According to r²SCAN+rVV10 with independent particles and HSE06's gap, at long wavelengths, LaAlS3 [No. 62] (gap: HSE06, wavelength: 589, thickness: 500) has a zero-frequency IPA refractive index n(0) of 2.67 and a long-wavelength birefringence in the independent-particle approximation of 0.030. At the r²SCAN+U with independent particles and HSE06's gap, at long wavelengths level, MgFe2Ti2Sn(PO4)6 [R3] (gap: HSE06, wavelength: 589, thickness: 500) shows a zero-frequency IPA refractive index n(0) of 1.86 and a long-wavelength birefringence in the independent-particle approximation of 0.050. According to r²SCAN+rVV10 with independent particles and G0W0's gap, at long wavelengths, K2Se2O7 [No. 15] (gap: G0W0, wavelength: 589, thickness: 500) has a zero-frequency IPA refractive index n(0) of 1.60 and a long-wavelength birefringence in the independent-particle approximation of 0.017. At the r²SCAN with independent particles and HSE06's gap, at long wavelengths level, Ca4NCl5 [No. 12] (gap: HSE06, wavelength: 589, thickness: 500) shows a zero-frequency IPA refractive index n(0) of 1.82 and a long-wavelength birefringence in the independent-particle approximation of 0.021. At the r²SCAN+U with independent particles and HSE06's gap, at long wavelengths level, Ca8HgZnFe6Si16O48 [No. 5] (gap: HSE06, wavelength: 589, thickness: 500) shows a zero-frequency IPA refractive index n(0) of 1.75 and a long-wavelength birefringence in the independent-particle approximation of 0.029. According to r²SCAN with independent particles and HSE06's gap, at long wavelengths, BaMgPF [No. 129] (gap: HSE06, wavelength: 415, thickness: 500) has a zero-frequency IPA refractive index n(0) of 2.32 and a long-wavelength birefringence in the independent-particle approximation of 0.069. At the r²SCAN with independent particles and HSE06's gap, at long wavelengths level, ScSbTe3 [No. 160] (gap: HSE06, wavelength: 589, thickness: 500) shows a zero-frequency IPA refractive index n(0) of 4.24 and a long-wavelength birefringence in the independent-particle approximation of 0.290. At the r²SCAN with independent particles and HSE06's gap, at long wavelengths level, BaCu2O2 [No. 141] (gap: HSE06, wavelength: 589, thickness: 500) shows a zero-frequency IPA refractive index n(0) of 2.23 and a long-wavelength birefringence in the independent-particle approximation of 0.024. According to r²SCAN+U with independent particles and HSE06's gap, at long wavelengths, FeIn(BO3)2 [No. 148] (gap: HSE06, wavelength: 589, thickness: 500) has a zero-frequency IPA refractive index n(0) of 1.90 and a long-wavelength birefringence in the independent-particle approximation of 0.088. According to r²SCAN with independent particles and HSE06's gap, at long wavelengths, Mg2Mn2Ta2O9 [No. 165] (gap: HSE06, wavelength: 589, thickness: 500) has a zero-frequency IPA refractive index n(0) of 2.00 and a long-wavelength birefringence in the independent-particle approximation of 0.055. At the r²SCAN+rVV10 with independent particles and HSE06's gap, at long wavelengths level, BiCrSb14Te24 [Cm] (gap: HSE06, wavelength: 589, thickness: 500) shows a zero-frequency IPA refractive index n(0) of 5.77 and a long-wavelength birefringence in the independent-particle approximation of 0.508. At the r²SCAN with independent particles and HSE06's gap, at long wavelengths level, zircon-type hafnium silicate (gap: HSE06, wavelength: 193, thickness: 500) shows a zero-frequency IPA refractive index n(0) of 1.86 and a long-wavelength birefringence in the independent-particle approximation of 0.053. According to r²SCAN+rVV10 with independent particles and HSE06's gap, at long wavelengths, barium cyanate (BaC2O2N2) [No. 167] (gap: HSE06, wavelength: 589, thickness: 500) has a zero-frequency IPA refractive index n(0) of 1.79 and a long-wavelength birefringence in the independent-particle approximation of 0.289. According to r²SCAN with independent particles and HSE06's gap, at long wavelengths, Mg2Si2As3P [No. 5] (gap: HSE06, wavelength: 589, thickness: 500) has a zero-frequency IPA refractive index n(0) of 2.89 and a long-wavelength birefringence in the independent-particle approximation of 0.032. At the r²SCAN with independent particles and HSE06's gap, at long wavelengths level, manganese metagermanate ilmenite (gap: HSE06, wavelength: 589, thickness: 500) shows a zero-frequency IPA refractive index n(0) of 1.94 and a long-wavelength birefringence in the independent-particle approximation of 0.021. Experimentally, MnGeO3 (orthopyroxene (enstatite type), Pbca) has a refractive index of 1.833 (single crystal, at 589 nm, middle principal value). At the r²SCAN with independent particles and HSE06's gap, at long wavelengths level, KBiO2 [No. 15] (gap: HSE06, wavelength: 589, thickness: 500) shows a zero-frequency IPA refractive index n(0) of 1.99 and a long-wavelength birefringence in the independent-particle approximation of 0.166. According to r²SCAN with independent particles and G0W0's gap, at long wavelengths, Zn4Se3S [P-43m] (gap: G0W0, wavelength: 589, thickness: 500) has a zero-frequency IPA refractive index n(0) of 2.37 and a long-wavelength birefringence in the independent-particle approximation of 0.000. At the r²SCAN with independent particles and HSE06's gap, at long wavelengths level, Y2CS [No. 166] (gap: HSE06, wavelength: 589, thickness: 500) shows a zero-frequency IPA refractive index n(0) of 3.55 and a long-wavelength birefringence in the independent-particle approximation of 0.299. At the r²SCAN with independent particles and HSE06's gap, at long wavelengths level, Gd11Al20SbO48 [No. 22] (gap: HSE06, wavelength: 589, thickness: 500) shows a zero-frequency IPA refractive index n(0) of 1.88 and a long-wavelength birefringence in the independent-particle approximation of 0.002. At the r²SCAN with independent particles and HSE06's gap, at long wavelengths level, zirconium pyrophosphate (ZrP2O7) [No. 58] (gap: HSE06, wavelength: 589, thickness: 500) shows a zero-frequency IPA refractive index n(0) of 1.59 and a long-wavelength birefringence in the independent-particle approximation of 0.022. According to r²SCAN with independent particles and HSE06's gap, at long wavelengths, TlNdSe2 [R-3m] (gap: HSE06, wavelength: 589, thickness: 500) has a zero-frequency IPA refractive index n(0) of 2.72 and a long-wavelength birefringence in the independent-particle approximation of 0.031. At the r²SCAN with independent particles and HSE06's gap, at long wavelengths level, Al4Ge2O8(OH)F3 [Pc] (gap: HSE06, wavelength: 589, thickness: 500) shows a zero-frequency IPA refractive index n(0) of 1.64 and a long-wavelength birefringence in the independent-particle approximation of 0.008. At the r²SCAN with independent particles and HSE06's gap, at long wavelengths level, SrPbLa8Si6O26 [No. 143] (gap: HSE06, wavelength: 589, thickness: 500) shows a zero-frequency IPA refractive index n(0) of 1.86 and a long-wavelength birefringence in the independent-particle approximation of 0.010. At the r²SCAN with independent particles and HSE06's gap, at long wavelengths level, Mg4CdTe5 [No. 82] (gap: HSE06, wavelength: 589, thickness: 500) shows a zero-frequency IPA refractive index n(0) of 2.34 and a long-wavelength birefringence in the independent-particle approximation of 0.000.